DFT results

Sr2TiNbO6 (P4/mmm), -1.5% uniaxial strain along [100] by PBEsol -> mean atomic volume 12.3 Å³ per atom
BiAlO$_3$ (R3m, #160) by PBE+D3(BJ) -> mean atomic volume 13.0 Å³ per atom